| formula | symmetry | system | theory | remark | result |
|---|---|---|---|---|---|
| B2 osmium monosilicide | - | - | RPBE + Boltzmann transport | the same calculation in r2SCAN missed its lab check | resistivity due to electron-phonon scattering at 295 K 4.90 μΩ·cm; resistivity due to electron-phonon scattering at 373 K 6.28 μΩ·cm; resistivity due to electron-phonon scattering at 673 K 11.5 μΩ·cm |
| gas-phase dissociation Fe(acac)2 → Fe(acac) + acac | - | acac: acetylacetonato | ωB97M-V//ωB97X-D3(BJ) | not checked against measurements; a ground state's spin is unsure | BDE at 0 K 4.91 eV |
| the gas-phase dissociation ZrOI → ZrI + O | - | - | r²SCAN-D4//ωB97X-D3(BJ) | not checked against measurements; a ground state's spin is unsure | BDE at 0 K 7.82 eV |
| clean (0001) surface of β-Si3N4 | - | surface N atom (bonded to 3 Si; 0.4 Å below the adsorbate-free surface's top heavy atom; one of 2 alike) beside reacted WF6 (split into F4W (on N and Si) and 2 × F (on Si)), adsorbate coverage of 0.67 per nm² | PBEsol ΔSCF on r²SCAN+rVV10 geometries | its lab check passed, but had no case like this; the surface is metastable, as it has a lower form; other products may be lower | nitrogen 1s ionisation energy referred to the adsorbate-free surface's vacuum level after calibration against a single measured line 402.68 eV; XPS chemical shift of N 1s from the substrate component -0.14 eV |
| amorphous HfO2 with 6.7 OH per nm² | - | reaction O-H* + HfCp2Me2 → O-Hf(C5H5)Me2* + CpH (HfCp2Me2 = bis(cyclopentadienyl)dimethylhafnium) at a full inhibitor layer of acetylacetone (enol) (bound by Hacac + OH* → C5H7O2* + H2O; 3.3 per nm²), 1.19 nm² cell, gas at 10 Pa | transition-state theory on rev-vdW-DF2//r²SCAN+rVV10 | not checked against measurements; from a constrained structure, not a true saddle; one patch of a glass that a learned potential made; the final products' energy is unknown; with estimated vibrations | log10(net TOF / s⁻¹) at 150 °C, without competing reactions -47.8; log10(net TOF / s⁻¹) at 250 °C, without competing reactions -39.1; log10(net TOF / s⁻¹) at 350 °C, without competing reactions -33.3 |
| Al(N(CH3)2)F adsorbed on Al-terminated γ-TiAl(110) | - | - | RPBE//rev-vdW-DF2 | the same calculation in rev-vdW-DF2 missed its lab check | ΔE_form, energy zero set by solid Al and CH4, NH3, HF and H2 gases -0.32 eV |
| Σ29(423)[11-2] symmetric tilt GB in fcc Au | - | - | r²SCAN | not checked against measurements | work of separation (W_sep) 1.60 J m-2 |
| Ba-substituted perovskite SrTiO3 (1 Ba on Sr sites per 4 formula units) | - | (001) film clamped to the lattice of SrRuO3, space group Pm, pseudocubic axes a ≤ b | r²SCAN+rVV10 | not checked against measurements; for one orientation of the dopants; the cell is polar, so this may be a frozen ferroelectric's response; omits the quantum motion that keeps real SrTiO3 non-polar; includes local shifts around the defects | ionic polarisation using formal charges 13.4 μC/cm² |
| Pca2_1 ZrO2 (011) slab in vacuum (12 cation layers) | - | polar direction c, 38 Å² surface cell with 1 H⁺ attached to the negative face and 1 OH⁻ to the positive face | r²SCAN+rVV10 | not checked against measurements; rough, as the bare film leaves this phase | H2O uptake energy of the bare film, normalised to the number of charge pairs placed on its faces (negative if favourable) -1.524 eV |
| gaseous Mo(CH2CHCH2)(HCOO)(CO)2 | - | - | ωB97X-D3(BJ) | - | permanent dipole moment 3.31 D |
| CaPtGe2 | Immm | r2SCAN structure, axes a < b < c | r²SCAN + spin-orbit coupling | - | specific Sharvin conductance, (001) plane 0.277 ×10¹⁵ S/m²; specific Sharvin conductance, (100) plane 0.430 ×10¹⁵ S/m²; specific Sharvin conductance, (010) plane 0.211 ×10¹⁵ S/m²; specific Sharvin conductance, (110) plane 0.392 ×10¹⁵ S/m²; specific Sharvin conductance, (101) plane 0.424 ×10¹⁵ S/m²; specific Sharvin conductance, (011) plane 0.238 ×10¹⁵ S/m² |
| one excess H2O in molecular or dissociated (2 OH) form in a-InGaZnO4 with its density lowered to 5.24 g/cm³ | - | mean over sites beside voids, Fermi level at the conduction band minimum, against water vapour | HSE06 (relaxed in HSE06) | a learned potential made the glass; not checked against measurements, and a related check on crystals missed; without dispersion | formation energy (charge 0, as two hydroxyls) -1.03 eV; formation energy (charge 0, as a whole molecule) -0.75 eV |
| amorphous In-Ga-Zn oxide (In:Ga:Zn = 1:3:2) | - | O atom (neighbours Ga at 1.85 Å (which has 4 O), Zn at 1.90 Å (4 O), Zn at 1.92 Å (4 O), In at 2.63 Å (4 O); 3.37 Å from the defect) at an O vacancy holding one H (charge -1; as H on metal; the missing O was bonded to 2 In and 1 Ga; nearest metals In at 1.4 Å, In at 1.8 Å, Ga at 2.3 Å, Zn at 3.4 Å and Zn at 3.4 Å) | r²SCAN ΔSCF | not checked against measurements; a learned potential made the glass; metals trap two of the electrons, and in HSE06 such forms are almost never as stable as charge +1; without the cell's charged background, about 0.2 eV higher per unit of positive charge | core-electron binding energy shift ΔCEBE of O 1s from the O mean in the defect-free film -0.08 eV |
| reaction SnH2(C2H4)(g) + e⁻ → SnH(C2H4)(g) + H⁻(g) | - | - | PBE0-D3(BJ)//ωB97X-D3(BJ) | not checked against measurements | 0 K thermochemical limit for the reaction 1.88 eV |
| OH-terminated amorphous SiO2 (4.1 OH nm⁻²) | - | etch step (*O)2SiF2 + COF2(g) → (*O)SiF3 + *OCOF (COF2 breaking the Si-O back bond; once the site has reacted with 1 HF), Si center, neighbors before reaction F (1.57 Å), F (1.58 Å), O (1.59 Å) and O (1.61 Å), scission of the 1.61 Å bond, 1.45 nm² cell | HSE06-D3(BJ)//r²SCAN+rVV10 | one patch of a glass that a learned potential made; one site of one small amorphous model; the surface is metastable, as it has a lower form | calculated E_g of the thin slab before reaction, surface states included 7.41 eV; vacuum-aligned HOMO level of the starting slab -8.98 eV; lowest unoccupied level of the slab relative to the vacuum level before reaction -1.57 eV; calculated thin-slab band gap including surface states at the transition state 7.23 eV; calculated gap between the highest occupied and lowest unoccupied levels of the thin slab with adsorbed products, including surface states 7.32 eV |
| alpha-aluminum(III) oxide | R-3c, No. 167 | F at the O position paired with a missing Al atom, charge -1, spin 1/2, about C1 symmetry, nucleus: Al with 6 O at 1.82 to 2.01 Å, 1.87 Å from the atom with the most spin | HSE06 | - | ²⁷Al C_Q -2.23 MHz; EFG asymmetry parameter η 0.44; net unpaired spin inside the atomic Voronoi polyhedron -0.004 electrons; s-projected spin magnetization within the atom's PAW sphere -0.002 electrons; p contribution to the site's PAW-sphere spin magnetisation -0.004 electrons |
| dissociation of Al(acac)(CH3)* into Al(CH3)* and acac* on Al/Co-terminated CoAl(110) | - | acac: acetylacetonate | r²SCAN+rVV10//rev-vdW-DF2 | the same calculation in rev-vdW-DF2 missed its lab check; the program warned about an electronic state; the saddle has no imaginary mode on a rigid slab; DFT didn't follow the whole path; the slab's lower magnetic state isn't used | activation energy (E_a) relative to the adsorbed reactant state 0.86 eV |
| Σ59 (3 3 10)[1-10] symmetric tilt grain boundary in bcc Ta | - | - | r²SCAN | may depend on the cell's size | r_max of interstitial sites (site centre to nearest nucleus) 2.13 Å |
| In-Ga-Zn oxide (amorphous, 3:1:2 metal atomic ratio) | - | O atom (bonded to 2 In and 1 Ga; 3.79 Å from the defect) at interstitial H (charge +1; as a hydroxyl; nearest metals Ga at 2.7 Å, In at 2.8 Å, In at 2.8 Å, In at 2.8 Å and Zn at 2.9 Å) | LAK on r²SCAN geometries | such values missed their lab check; a learned potential made the glass; includes a lasting rearrangement of the glass | ¹⁷O C_Q 4.02 MHz |
| amorphous indium zinc oxide (In:Zn = 1:3 in atomic ratio) with interstitial hydrogen | - | q = +1, H attached to an O that binds Zn at 1.98 Å, 2.09 Å and 2.13 Å, with the second-nearest O 1.51 Å from H | r²SCAN | a learned potential made the glass; this method's wavenumbers just missed their lab check | O-H stretching frequency in the harmonic approximation 2518 cm^-1; O–H bond distance 1.026 Å; net Bader charge of H 0.61 e |
| unpassivated NiO(100) surface | - | reaction Ni* + CH3OH(g) → Ni(OCH3)* + H* (on O) at a top Ni atom (originally bonded to 5 O), simulation cell with a 1.38 nm² cross-section parallel to the surface | HSE06-D3(BJ)//r²SCAN+rVV10 | not checked against measurements | reaction energy ΔE for taking up the ligand 0.48 eV |
| bond scission in a free Ge(NH2)2 molecule to form Ge(NH2) and NH2 | - | - | CCSD(T)//ωB97X-D3(BJ) | not checked against measurements | BDE at 0 K 3.61 eV |
| amorphous indium gallium oxide (In:Ga = 1:5 in atomic ratio) with interstitial oxygen | - | site relaxing to a peroxide at q = 0, first O: d(O–Ga) = 2.00, 2.02 Å, second O: d(O–Ga) = 1.86 Å, d(O–In) = 2.52 Å | r²SCAN | a learned potential made the glass; not checked against measurements, and a related check on crystals missed; a single hole may be bound too weakly; one site in one model | defect correlation energy U_eff -0.50 eV |
| reaction Al(OH)2(g) + e⁻ → Al(OH)(g) + OH⁺(g) + 2e⁻ | - | - | CCSD(T)//ωB97X-D3(BJ) | not checked against measurements | 0 K thermochemical limit for the reaction 16.28 eV |